1. freestanding HfO2 membrane with (010) faces and 6 cation layers, derived from the polar oIII polymorph (Pca2_1), polar axis along c, under -1.5% biaxial strain, clean surfaces: HSE06 on r2SCAN+rVV10 geometries (remark: not checked against measurements; the k-mesh can miss a band edge) ionisation energy (mean of both faces) 8.29 eV, electron affinity (mean of both faces) 3.09 eV, calculated band gap (counting any surface states) 5.20 eV
2. unsupported 8-cation-layer ZrO2 (011) slab cleaved from the monoclinic P21/c phase, equilibrium in-plane lattice, per-area values based on the as-cut area, adsorbate-free: one-shot HSE06 on r2SCAN+rVV10 orbitals and geometries (remark: not checked against measurements; the k-mesh can miss a band edge) ionisation energy (mean of both faces) 7.23 eV, electron affinity (mean of both faces) 1.77 eV, calculated band gap (counting any surface states) 5.46 eV